{"compound": "orthorhombic TiBi₂ intermetallic", "space_group": "#70", "method": "PBEsol", "E_f [eV per atom]": -0.22}
{"compound": "tetragonal ThAu₂Si₂ (thorium gold silicide)", "space_group": "#139", "system": "(100)-oriented surface, 4.3 Å film", "method": "r2SCAN", "E_surf [J m⁻²]": 1.19}
{"compound": "hexagonal Ti₂GaN (titanium gallium nitride)", "space_group": "#194", "system": "Co-on-Ga substitution, 1 in 8", "method": "r2SCAN", "electronic DOS in a window of about ±0.4 eV centered on the Fermi energy [states/eV per atom]": 0.432}
{"compound": "monoclinic CaRuPb₂O₆ (calcium ruthenium lead oxide)", "space_group": "#14", "method": "HSE06", "electronic DOS in a window of about ±0.4 eV centered on the Fermi energy [states/eV per atom]": 0.153, "spin polarization P close to the Fermi level [%]": 89.85, "max. atomic spin moment m_s [μB]": 1.546}
{"compound": "Gd2S3-type Y₂O₃", "space_group": "#62", "system": "(001)-oriented surface, 12.8 Å film", "method": "r2SCAN", "theoretical energy gap [eV]": 2.93, "measured": "bulk Y2O3 (Ia-3): band gap = 5.8 eV"}
{"compound": "orthorhombic EuSe₂ (europium selenide)", "space_group": "#71", "method": "SOGGA", "remark": "doubtful: it includes the strain energy of another functional's geometry", "E_f [eV per atom]": -1.35}
{"compound": "TaGe", "space_group": "P213", "system": "(001) surface, 12.7 Å film", "method": "r2SCAN", "electronic DOS in a window of about ±0.2 eV centered on the Fermi energy [states/eV per atom]": 0.385}
{"compound": "MnPd4", "space_group": "I4/m", "method": "HSE06", "remark": "not the ground state", "magnetic moment [μB per atom]": 1.10}
{"compound": "tetragonal NiAlNO", "space_group": "#129", "system": "(101)-oriented surface, 9.4 Å film", "method": "HSE06", "work function Φ [eV]": 4.11}
{"compound": "trigonal Co₃Si₂ (cobalt silicide)", "space_group": "#164", "system": "(101̄0)-oriented surface, 9.7 Å film", "method": "PBEsol", "E_surf [J m⁻²]": 3.13}
{"compound": "tetragonal ordered Sn₀.₅Ge₀.₂₅Si₀.₂₅", "space_group": "#122", "system": "neutral antisite Si on the Ge sublattice, 32-atom cell, from the pure elements", "method": "LDA", "remark": "doubtful: it includes the strain energy of another functional's geometry", "ΔE_f [eV]": 0.28}
{"compound": "rhombohedral Ta₃W₂Mo₃ intermetallic", "space_group": "#166", "method": "r2SCAN", "cell length a [Å]": 9.070, "lattice constant c [Å]": 5.537}
{"compound": "monoclinic KRbSn₂SO₂", "space_group": "#12", "method": "TASK", "orientationally averaged effective hole mass (harmonic average) [m0]": 0.291}
{"compound": "Zr3TaSe8", "space_group": "C2/m", "method": "TM", "electronic DOS in a window of about ±0.4 eV centered on the Fermi energy [states/eV per atom]": 0.322}
{"compound": "tetragonal LaPd₂SbP", "space_group": "#129", "system": "(100)-oriented surface, 8.9 Å film", "method": "PBEsol", "electronic DOS in a window of about ±0.2 eV centered on the Fermi energy [states/eV per atom]": 0.520}
{"compound": "MgNi2O4", "space_group": "I41/amd", "system": "Ca substituting for Mg, 1 in 4", "method": "r2SCAN", "total magnetization of the cell [μB]": 8, "max. atomic spin moment m_s [μB]": 0.896}
{"compound": "orthorhombic Fe₃Co₄NiB₄ (iron cobalt nickel boride)", "space_group": "#38", "method": "PBEsol", "electronic DOS in a window of about ±0.4 eV centered on the Fermi energy [states/eV per atom]": 0.933, "spin polarization P close to the Fermi level [%]": -32.40, "max. atomic spin moment m_s [μB]": 1.887}
{"compound": "trigonal BaCuO₂ (barium copper oxide)", "space_group": "#152", "method": "HISS", "electronic DOS in a window of about ±0.4 eV centered on the Fermi energy [states/eV per atom]": 0.334}
{"compound": "orthorhombic InGaAl₃Sb₅ (indium gallium aluminum antimonide)", "space_group": "#44", "method": "HSE06", "theoretical energy gap [eV]": 1.27}
{"compound": "orthorhombic CuSbS", "space_group": "#62", "method": "PBEsol", "bulk modulus K [GPa]": 66}
{"compound": "monoclinic TaVMo₈Si₆ (tantalum vanadium molybdenum silicide)", "space_group": "#5", "system": "neutral antisite vanadium on the Si sublattice (next to 8 Mo and 2 Si), 32-atom cell, from the pure elements", "method": "PET-OMat-S (machine-learned potential)", "ΔE_f [eV]": 1.45}
{"compound": "orthorhombic Ru₄Ni intermetallic", "space_group": "#71", "system": "(001)-oriented surface, 19.6 Å film", "method": "LDA", "work function Φ [eV]": 4.78}
{"compound": "monoclinic Ge₃SiC", "space_group": "#8", "method": "LDA", "electronic DOS in a window of about ±0.4 eV centered on the Fermi energy [states/eV per atom]": 0.055}
{"compound": "TaPd6Al", "space_group": "P4/mmm", "system": "In substituting for Pd (next to 4 Al and 8 Pd), 1 in 24", "method": "rev-vdW-DF2", "electronic DOS in a window of about ±0.4 eV centered on the Fermi energy [states/eV per atom]": 0.483}